First-principles data

silicon, $\mathrm{S_{Si}}$, charge +1, spin 1/2, about Td symmetry, nucleus: Si with 4 Si at 2.36 to 2.37 Å, 5.87 Å from the atom with the most spin, mean of 12 alike
functional: r2SCAN on HSE06 geometries
∫(ρ↑ − ρ↓) dV over the atom's Voronoi cell: 0.006 electrons

monoclinic zirconia, ($\mathrm{Sr_{Zr}}$ + $\mathrm{Ta_{Zr}}$) complex, charge -2, spin 1/2, about C1 symmetry, nucleus: Ta with 7 O at 1.95 to 2.27 Å, part of the defect and with the most spin
functional: r2SCAN on HSE06 geometries
∫(ρ↑ − ρ↓) dV over the atom's Voronoi cell: 0.573 electrons

4H-SiC in P63mc, As on Si's site next to B on C's site, 4H polytype, charge +1, spin 1/2, on the quasi-cubic site of C and the quasi-cubic site of Si, about C1 symmetry, nucleus: Si with 3 C at 1.87 to 1.91 Å and 1 B at 1.98 Å, 1.98 Å from the atom with the most spin
functional: r2SCAN on HSE06 geometries
remark: probably depends on the cell's size
∫(ρ↑ − ρ↓) dV over the atom's Voronoi cell: 0.041 electrons

tetragonal rutile tin dioxide, $\mathrm{Tc_{Sn}}$, charge +2, spin 1/2, about D2h symmetry, nucleus: Tc with 6 O at 1.89 to 1.93 Å, part of the defect and with the most spin
functional: PBEsol on HSE06 geometries
∫(ρ↑ − ρ↓) dV over the atom's Voronoi cell: 0.723 electrons

germanium, ($\mathrm{Al_{Ge}}$ + $\mathrm{N_{Ge}}$) complex, at the measured lattice, charge -1, spin 1/2, about Cs symmetry, nucleus: Ge with 3 Ge at 2.45 to 2.46 Å, with the most spin
functional: r2SCAN on HSE06 geometries
remark: this charge is never the stable one
∫(ρ↑ − ρ↓) dV over the atom's Voronoi cell: 0.400 electrons

baddeleyite-type hafnium oxide, $\mathrm{Nb_{Hf}}$, charge 0, spin 1/2, about C1 symmetry, nucleus: Nb with 7 O at 2.00 to 2.26 Å, part of the defect and with the most spin
functional: PBEsol on HSE06 geometries
∫(ρ↑ − ρ↓) dV over the atom's Voronoi cell: 0.692 electrons

hexagonal La2O3 in P-3m1, Ti on La's site, charge +2, spin 1/2, about Cs symmetry, nucleus: La with 7 O at 2.31 to 2.69 Å, 2.67 Å from the atom with the most spin
functional: r2SCAN on HSE06 geometries
∫(ρ↑ − ρ↓) dV over the atom's Voronoi cell: 0.011 electrons

β-silicon nitride, ($\mathrm{B_{Si}}$ + $\mathrm{Si_{N}}$) complex, charge +1, spin 1/2, on the N site with 3 Si at a mean 1.73 Å, about C1 symmetry, nucleus: Si with 3 N at 1.70 to 1.73 Å and 1 Si at 2.21 Å, 2.21 Å from the atom with the most spin
functional: hybrid DFT (HSE06)
∫(ρ↑ − ρ↓) dV over the atom's Voronoi cell: 0.026 electrons
PAW-sphere s spin population of the atom: 0.003 electrons
PAW-sphere p spin population of the atom: 0.008 electrons
d-projected spin magnetization within the atom's PAW sphere: 0.003 electrons

α-quartz silica, ($\mathrm{C_{O}}$ + $\mathrm{K_{i}}$) complex, charge 0, spin 1/2, about C1 symmetry, nucleus: Si with 3 O at 1.60 to 1.64 Å and 1 C at 1.84 Å, 1.84 Å from the atom with the most spin
functional: r2SCAN on HSE06 geometries
∫(ρ↑ − ρ↓) dV over the atom's Voronoi cell: 0.008 electrons

gallium arsenide, $\mathrm{W_{i}}$, charge +3, spin 3/2, about Td symmetry, nucleus: Ga with 4 As at 2.43 to 2.51 Å, 4.73 Å from the atom with the most spin, mean of 12 alike
functional: PBEsol on HSE06 geometries
∫(ρ↑ − ρ↓) dV over the atom's Voronoi cell: 0.007 electrons

HZO in Pc, ($\mathrm{Ta_{Hf}}$ + $\mathrm{Y_{Hf}}$) complex, polar orthorhombic phase, Hf and Zr in alternate (001) planes, charge +1, spin 1/2, about C1 symmetry, nucleus: Y with 7 O at 2.15 to 2.42 Å, part of the defect, 4.64 Å from the atom with the most spin
functional: hybrid DFT (HSE06)
remark: a lower, rearranged state exists
∫(ρ↑ − ρ↓) dV over the atom's Voronoi cell: 0.004 electrons
PAW-sphere p spin population of the atom: 0.006 electrons
d-projected spin magnetization within the atom's PAW sphere: 0.001 electrons
f component of the site's PAW-sphere spin magnetisation: 0.002 electrons

zinc-blende SiGe, $\mathrm{Ag_{Si}}$, an ordered alloy, charge -1, spin 1, about C3v symmetry, nucleus: Si with 4 Ge at 2.40 Å, 7.84 Å from the atom with the most spin, mean of 6 alike
functional: DD-PBE0 on HSE06 geometries
remark: the ground state is unsure
∫(ρ↑ − ρ↓) dV over the atom's Voronoi cell: 0.018 electrons